Formula & Space group & Functional & Remark & DD-r²SCANH direct–fundamental gap difference Eg,dir − Eg [eV] \\
\hline
tetragonal HgBe3Se4 & I-42m & DD-r²SCANH with spin-orbit coupling & - & 0.00 \\
monoclinic Mg3Se2S & Cc & DD-r²SCANH with spin-orbit coupling & - & 0.00 \\
hexagonal BaGa4O7 & P63/m & DD-r²SCANH with spin-orbit coupling & - & 0.05 \\
Li2CaMgAl2N4 & P1 & DD-r²SCANH & - & 0.00 \\
monoclinic Be2BPN4 & Pc & DD-r²SCANH & - & 0.23 \\
monoclinic Pt2SiP6 & P21/c & DD-r²SCANH with spin-orbit coupling & - & 0.11 \\
BaHf(BO3)2 & R-3c & DD-r²SCANH with spin-orbit coupling & - & 0.00 \\
CuZnBeAlTe4 & I-4 & DD-r²SCANH with spin-orbit coupling & - & 0.01 \\
orthorhombic sodium ditungstate & Cmce & DD-r²SCANH with spin-orbit coupling & - & 0.01 \\
cubic Pr2Ge2O7 & Fd-3m & DD-r²SCANH & 4f levels left out & 0.22 \\
orthorhombic zirconium(IV) nitride & - & DD-r²SCANH with spin-orbit coupling & - & 0.00 \\
kesterite CZGS & I-4 & DD-r²SCANH with spin-orbit coupling & - & 0.00 \\
monoclinic bismuth orthoborate & P21/c & DD-r²SCANH with spin-orbit coupling & - & 0.21 \\
cubic RuTeSe & P213 & DD-r²SCANH with spin-orbit coupling & - & 0.20 \\
cubic lithium cesium molybdate & - & DD-r²SCANH with spin-orbit coupling & - & 0.00 \\
Zr4O6(OH)4·H2O & C2/c & DD-r²SCANH with spin-orbit coupling & - & 0.00 \\
tetragonal Y2(AsO4)(PO4) & I-4m2 & DD-r²SCANH with spin-orbit coupling & - & 0.00 \\
hexagonal KCuTe & P63/mmc & DD-r²SCANH with spin-orbit coupling & - & 0.00 \\
orthorhombic HfSn3O8 & Cmmm & DD-r²SCANH with spin-orbit coupling & - & 0.00 \\
triclinic Ba8Mo8O31(O2) & P1 & DD-r²SCANH with spin-orbit coupling & - & 0.08 \\
monoclinic InNbMoO7 & P21/m & DD-r²SCANH with spin-orbit coupling & - & 0.33 \\
triclinic CdTi4(AsO4)6 & P-1 & DD-r²SCANH with spin-orbit coupling & - & 0.00 \\
monoclinic SrCaAlSbO6 & Pc & DD-r²SCANH with spin-orbit coupling & - & 0.00 \\
cubic ordered In0.75Ga1.25O3 & Ia-3d & DD-r²SCANH with spin-orbit coupling & - & 0.00 \\
tetragonal ordered Ga0.5Al0.5Sb & I-42d & DD-r²SCANH with spin-orbit coupling & - & 0.19 \\
monoclinic Cu2Cd2Zn5GeS10 & C2 & DD-r²SCANH with spin-orbit coupling & - & 0.00 \\
monoclinic HgCdBe3Se5 & Cc & DD-r²SCANH with spin-orbit coupling & - & 0.00 \\
orthorhombic dysprosia & Pnma & DD-r²SCANH & 4f levels left out & 0.00 \\
tetragonal Nb3V5O20 & P4 & DD-r²SCANH with spin-orbit coupling & - & 0.03 \\
tetragonal CuAl3PN5 & P-421m & DD-r²SCANH with spin-orbit coupling & - & 0.46 \\
monoclinic InP6N11 & C2/m & DD-r²SCANH with spin-orbit coupling & - & 0.24 \\
monoclinic Li4Sc3Zr7Ir8Cu3Sn6Sb4 & Cm & DD-r²SCANH with spin-orbit coupling & - & 0.03 \\